Computed values

Within PBEsol, Sr2SbBr (R-3m) is found to have a hole effective mass (harmonic mean over directions) of 0.416 mₑ, a G_Hill of 14.31 GPa, an E_Hill of 36.03 GPa, a second-order elastic constant C11 of 49.68 GPa and a second-order elastic constant C12 of 17.98 GPa. Within MGGAC, a two-dimensional structure of CdAt2 (R-3m, no. 166) (number of layers: 1) is found to have a hole effective mass (harmonic mean over directions) of 0.567 mₑ. Within r²SCAN+rVV10, W3MoS4Te4 (Cm, no. 8) is found to have a hole effective mass (harmonic mean over directions) of 1.034 mₑ. Within rVV10, HfS2 (R-3m, no. 166) is found to have a hole effective mass (harmonic mean over directions) of 0.752 mₑ. A two-dimensional structure of ScOBr (Pmmn, no. 59) (2-layer stack) was studied in r²SCAN+D3(BJ), where its hole effective mass (harmonic mean over directions) equals 1.129 mₑ. Within HISS, ZrSn2S5Se (Cm, no. 8) (remark: doubtful) is found to have a hole effective mass (harmonic mean over directions) of 0.428 mₑ. AgAu3In4O8 (R-3m, no. 166) was studied in OFR2 (remark: doubtful: the gap is so narrow that the bands may be inverted), where its hole effective mass (harmonic mean over directions) equals 0.517 mₑ. Within MS2, BeCu2SnS4 (C2, no. 5) is found to have a hole effective mass (harmonic mean over directions) of 0.575 mₑ. Within r²SCAN+D3(BJ), YPSe4 (P-1, no. 2) (remark: doubtful) is found to have a hole effective mass (harmonic mean over directions) of 1.137 mₑ. Within r²SCAN-L, Na2ThAs2 (P-3m1, no. 164) (remark: doubtful) is found to have a hole effective mass (harmonic mean over directions) of 1.056 mₑ. Within r2SCAN, PbGe4SeSTe3 (Cm, no. 8) is found to have a hole effective mass (harmonic mean over directions) of 0.354 mₑ and an E_mix (ref. PbGe4S2Te3 and PbGe4Se2Te3, both Cm) of 1.336 meV per atom. Ba4SO3 (P-43m, no. 215) was studied in PBEsol (remark: doubtful), where its hole effective mass (harmonic mean over directions) equals 3.179 mₑ. A two-dimensional structure of HgPF6Br (P1, no. 1) (number of layers: 1) was studied in rVV10, where its hole effective mass (harmonic mean over directions) equals 4.617 mₑ. AgGaP2S6 (C2, no. 5) was studied in LDA, where its hole effective mass (harmonic mean over directions) equals 0.832 mₑ. Within HSE06, HgAlBSnO6 (R3, no. 146) is found to have a hole effective mass (harmonic mean over directions) of 1.660 mₑ. BaAu2SnS4 (I222, no. 23) was studied in PBEsol, where its hole effective mass (harmonic mean over directions) equals 0.477 mₑ.